Computed values

We ran DFT-r2SCAN on the (1 0 1) facet of TaBO$_{4}$ (space group I4$_{1}$/amd) and found that its ionization potential is 7.48 eV.

We ran DFT-r2SCAN on the (3 1 1) facet of Sc$_{2}$RhAl (space group Fm-3m) and found that its work function is 3.51 eV.

When La$_{2}$Ga$_{2}$Pb$_{3}$ (space group C2/m) is calculated with DFT-r2SCAN, the net moment is 0.00 μB per atom.

We ran Boltzmann equation in PET-OMat, on a structure that the potential relaxed and DFT didn't on Cr2SiO4 (space group Fddd) (temperature: 600) and found that its mean width of the phonons, as a share of their frequency, at 600 K by the Boltzmann equation in a learned potential is 6.59 %, its share of the lattice thermal conductivity that is tunnelling between modes at 600 K by the Boltzmann equation in a learned potential is 27.77 %, its share of the heat-carrying phonons' scattering that is by four-phonon collisions at 600 K by the Boltzmann equation in a learned potential is 27.8 % and its free path beyond which half of the heat is carried at 600 K by the Boltzmann equation in a learned potential is 4.2 nm.

We ran DFT-HSE06 on NaAlSe$_{2}$ (space group I4/mcm) and found that its calculated least direct gap is 3.53 eV.

We ran a thermal average over PBEsol's bands (fitted to HSE06's, with spin-orbit coupling) on K$_{3}$Ag$_{3}$P$_{2}$ (space group R-3m) and found that its holes' conductivity mass on HSE06's bands is 0.946 mₑ.

When Ba$_{2}$FeUO$_{6}$ (space group Fm-3m) is calculated with Boltzmann equation in r2SCAN+U (remark: without scattering by spins), the ratio of the best direction's lattice thermal conductivity to the worst's at 300 K by the Boltzmann equation in r2SCAN+U is 1.00, the lattice thermal conductivity in its worst direction at 300 K by the Boltzmann equation in r2SCAN+U is 5.16 W/(m K) and the mean lattice thermal conductivity in r2SCAN+U at 300 K is 5.16 W/(m K).

We ran G₀W₀@r2SCAN (with r2SCAN's spin-orbit coupling added) on Sr2HfO4 (space group P42/ncm) and found that its calculated least direct gap by G0W0 with spin-orbit coupling is 6.22 eV and its calculated excess of the least direct gap over the band gap by G0W0 with spin-orbit coupling is 0.03 eV.

We ran an index that was given by hand on orthorhombic InS (space group Pnnm) (gap: HSE06, wavelength: 193, period: 100, width: 30, height: 150) (remark: with an index that was given by hand) and found that its wire-grid extinction ratio at 193 nm is 20.3 dB, its wire-grid transmittance at 193 nm is 31 %, its film's refractive index n at 193 nm is 1.64 and its film's extinction coefficient k at 193 nm is 2.28.

When CoPdP (space group P4/nmm) is calculated with DFT-r2SCAN, the volume is 12.5 Å³ per atom.

When LiMnPO$_{4}$ (space group Pnma) is calculated with r2SCAN+U, with HSE06's ε∞, the static permittivity is 9.3.

We ran r2SCAN+rVV10 on In$_{3}$AsP$_{2}$ (space group Imm2) and found that its bulk modulus is 67 GPa.

We ran DFT-r2SCAN on Zr$_{2}$AlGe (space group P2$_{1}$/m) and found that its net moment is 0.00 μB per atom.

When YMoN$_{2}$ (space group Pnma) is calculated with DFT-r2SCAN, the free path beyond which half of the heat is carried at 300 K by the Boltzmann equation in r2SCAN is 61.1 nm and the share of the heat-carrying phonons' scattering that is by four-phonon collisions at 300 K by the Boltzmann equation in r2SCAN is 2.0 %.

We ran the RPA on formation and cohesion (on r2SCAN's orbitals) on AgTaWO$_{6}$ (space group R3) and found that its formation energy by the RPA is -2.15 eV per atom and its cohesive energy by the RPA is 5.92 eV per atom.

We ran DFT-r2SCAN on Tm$_{3}$MgRh$_{4}$ (space group R-3m) (remark: 4f levels left out) and found that its calculated band gap is 0.00 eV.

When Y$_{2}$CH (space group R-3m) is calculated with DFT-r2SCAN, the density is 4.88 g/cm³, the energy above competing phases is 31 meV/atom and the states at Fermi level is 0.35 per eV per atom.

We ran DFT-HSE06 on Al2Mo3O12 (space group Pbcn) and found that its calculated band gap is 5.29 eV.

We ran DFT-HSE06 on ZnBeS2 (space group I-42d) and found that its calculated band gap is 4.14 eV.

When V$_{4}$AlSiC$_{2}$ (space group P-6m2) is calculated with DFT-r2SCAN, the volume is 11.5 Å³ per atom.

We ran G₀W₀@r2SCAN, with spin-orbit coupling where it matters, at 300 K on BiTiNbO6 (space group Pna21) (start: r²SCAN, carriers: electrons) and found that its density-of-states mass of the electrons by G0W0 is 4.93 mₑ.

We ran DD-RSH-CAM with spin-orbit coupling on HgGa$_{4}$As$_{4}$S (space group R3m) and found that its calculated excess of the least direct gap over the band gap by DD-RSH-CAM is 0.00 eV.

When TiW (space group Cmmm) is calculated with Meep, on r2SCAN, the contrast of the mask's dense lines is 90.6 % and the mask's difference in best focus between two pitches is 14.4 nm.

We ran DFT-r2SCAN on the (1 -2 0) facet of TaSbO$_{4}$ (space group P-1) and found that its surface energy is 0.63 J/m².